Calculated properties

compound	case	functional	remark	log₁₀ P (gas pressure P in bar) at 25 °C	log₁₀ P (gas pressure P in bar) at 100 °C	log₁₀ P (gas pressure P in bar) at 400 °C
an extra F atom in amorphous WN	mean over cells, most stable site half filled in equilibrium with ideal F2 gas	PBEsol on rescaled r2SCAN geometries	not checked against measurements; a cell of the glass isn't fully settled; a learned potential made the glass	-75.5	-58.5	-28.5